Calculated properties

At the r2SCAN ΔSCF on r2SCAN+rVV10 geometries level, a surface Ni atom (bonded to 5 Si, and to I of the adsorbate; 0.3 Å above the adsorbate-free surface's top heavy atom) beside intact adsorbed HI on clean (010) face of orthorhombic NiSi (Pnma, shortest axis b) (surface concentration Γ = 0.89 nm⁻²) (remark: its lab check passed, but had no case like this; the thin slab distorts; the surface is metastable, as it has a lower form; at best metastable, as a reacted form is lower) shows a ΔE_B(Ni 2p3/2) relative to the substrate line of -0.99 eV, a Ni 2p3/2 initial-state shift vs. the substrate line of -0.92 eV and a final-state component of the Ni 2p3/2 CLS (referenced to the substrate line) of -0.07 eV.